Computed values

Task: estimate the one-shot HSE06 on r²SCAN+rVV10 orbitals and geometries result for a freestanding (100) film of orthorhombic TiO2 (brookite, space group Pbca) with a thickness of 6 cation layers (indexed in a 9.2 × 5.4 × 5.1 Å basis, double-sided HF adsorption, 1 per side per 28 Å² cell) (remark: not checked against measurements; these methods wrongly put other TiO2 phases below rutile).
Answer: relative energy (bulk P42/mnm rutile plus free HF at 0 K taken as zero) -7.3 meV per cation and excess energy of the underlying bulk polymorph over bulk rutile (P42/mnm) -42.7 meV per cation